Calculated properties

Within MACE-MPA-0 (machine-learned potential), a neutral Fe vacancy in NaFeAs (space group P4/nmm) (24-atom cell, from the pure elements) is found to have a formation energy of 0.54 eV. A neutral Be antisite on the Si site in Be₄NiSi (space group F4̄3m) (relative to the pure elements, supercell of 24 atoms) was studied in MACE-MPA-0 (machine-learned potential), where its formation energy equals -0.92 eV. A neutral Ti-site vacancy in TiSi₂O₆ (space group C222) (relative to the pure elements, supercell of 36 atoms) was studied in DFT-PBEsol, where its formation energy equals 17.14 eV. A neutral monovacancy in Li (lithium) (space group Im3̄m) (relative to the pure elements, supercell of 32 atoms) was studied in DFT (r2SCAN), where its formation energy equals 0.49 eV. In experiments on Li (Im-3m), the vacancy formation energy is 0.48 eV (high end of differing experimental values). Within r2SCAN+D3(BJ)-ATM, a neutral Be antisite on the S site (site 1 of 3) in CdBe₄S₃Se₂ (space group R3m) (relative to the pure elements, supercell of 40 atoms) is found to have a formation energy of 7.35 eV. Neutral Cu in an interstitial position in Ge₇C (space group P4̄3m) (supercell size: 32 atoms, chemical potential limit: Ge-rich) was studied in DFT-PBEsol, where its formation energy equals 0.85 eV. Within PET-OMat-S (machine-learned potential), a neutral Ge-on-Te antisite (site 4 of 5) in SnGe4Te5 (space group Cm) (30-atom cell, from the pure elements) is found to have a formation energy of 1.27 eV. Within PBE+D3(BJ), a neutral Ti-site vacancy in HfTiPtSe₆ (space group P3m1) (relative to the pure elements, supercell of 36 atoms) is found to have a formation energy of 5.22 eV. Within DFT (r2SCAN), a neutral O vacancy (site 6 of 6) in Zn3InAlO6 (space group R3m) (33-atom cell, from the pure elements) is found to have a formation energy of 4.56 eV. Within DFT (LDA), a neutral N-site vacancy (next to 2 Ge and 2 Si) in GeSi₂N₄ (space group Imma) (relative to the pure elements, supercell of 28 atoms) (remark: doubtful: it includes the strain energy of another functional's geometry) is found to have a formation energy of 4.63 eV. A neutral Hf antisite on the Ti site in HfTiSi₄ (space group P2₁/m) (relative to the pure elements, supercell of 24 atoms) was studied in DFT (r2SCAN) (remark: doubtful: it includes the strain energy of another functional's geometry), where its formation energy equals 0.08 eV. A neutral Se antisite on the S site in PtPdSe₂S₂ (space group P2₁/c) (relative to the pure elements, supercell of 24 atoms) was studied in PET-OMat-S (machine-learned potential) (remark: doubtful: it includes the strain energy of another functional's geometry), where its formation energy equals 0.06 eV. A neutral Pt-site vacancy (site 1 of 3) in Pt₃PdSi₄ (space group Pm) (relative to the pure elements, supercell of 32 atoms) was studied in DFT-PBE (remark: doubtful: it includes the strain energy of another functional's geometry), where its formation energy equals 1.35 eV. A neutral Ge-site vacancy (4-fold site) in LaRhGe₃ (space group Fmm2) (biaxially strained by +1.2% in the (110) plane (ordered-cell indices), supercell of 25 atoms, chemical potentials of the pure elements) was studied in optB88-vdW (remark: doubtful: it includes the strain energy of another functional's geometry), where its formation energy equals 1.34 eV. Within MACE-MPA-0 (machine-learned potential), the neutral Sc self-interstitial in SrSc₂ZrO₆ (space group Pmc2₁) (relative to the pure elements, supercell of 40 atoms) is found to have a formation energy of 3.73 eV. Within DFT-PBE, a neutral Mg antisite on the Cd site (site 2 of 5) in Mg₃Cd₅Se₂Te₆ (space group R3m) (relative to the pure elements, supercell of 48 atoms) (remark: doubtful: it includes the strain energy of another functional's geometry) is found to have a formation energy of -0.94 eV. Within optB88-vdW, a neutral S vacancy in wurtzite CdS (space group P63mc) (36-atom cell, S-rich) (remark: doubtful: it includes the strain energy of another functional's geometry) is found to have a formation energy of 2.75 eV. A neutral S-site vacancy (next to 1 Ge and 2 Sn) in SnGeSSe (space group Pm) (relative to the pure elements, supercell of 32 atoms) was studied in DFT-PBEsol (remark: doubtful: it includes the strain energy of another functional's geometry), where its formation energy equals 2.24 eV. A neutral O-site vacancy (next to 3 Mg and 3 Zn) in Mg₂ZnO₃ (space group P3̄m1) (relative to the pure elements, supercell of 24 atoms) was studied in PBE+D3 (remark: doubtful: it includes the strain energy of another functional's geometry), where its formation energy equals 5.54 eV. A neutral Si antisite on the Fe site (next to 6 Fe, 1 Ge and 6 Si) in Fe₄Si₃Ge (space group R3) (relative to the pure elements, supercell of 32 atoms) was studied in DFT (r2SCAN) (remark: doubtful: the cells may be in different spin or electronic states, so their differences needn't come from the stated change), where its formation energy equals 0.90 eV. A neutral P antisite on the Cl site (site 3 of 3) in Ca₆PBiCl₆ (space group P4/mmm) (relative to the pure elements, supercell of 28 atoms) was studied in DFT-PBE, where its formation energy equals 4.57 eV. Within r2SCAN+D3(BJ), a neutral Te-site vacancy (next to 3 Cd and 1 Hg) in Cd₃Hg₃Se₂Te₄ (space group P1) (relative to the pure elements, supercell of 24 atoms) (remark: doubtful: it includes the strain energy of another functional's geometry) is found to have a formation energy of 1.83 eV. Neutral O in an interstitial position in GaAl₅P₆ (space group P1) (relative to the pure elements, supercell of 48 atoms) was studied in DFT (r2SCAN), where its formation energy equals -1.85 eV. A neutral Al-site vacancy in ScAlO₃ (scandium aluminate) (space group R32) (relative to the pure elements, supercell of 40 atoms) was studied in SevenNet-l3i5 (machine-learned potential), where its formation energy equals 10.37 eV.